Calculated properties

[r2SCAN] ZrVO3(PO4) [Pca21]: static relative permittivity = 11.2
[r2SCAN] Cl2 Ge1 [Pnma]: mass density = 2.98 g/cm³, energy above the lowest-energy combination of other phases = 45 meV per atom, cohesive energy (E_coh) = 3.03 eV atom⁻¹
[r2SCAN+rVV10] As1 Br1 Sr1 [P4mm]: net spin moment = 0.00 μB/atom
[HSE06] B1 Be1 La1 O4 [I-4]: calculated smallest valence-to-conduction band separation at the same k-point = 6.92 eV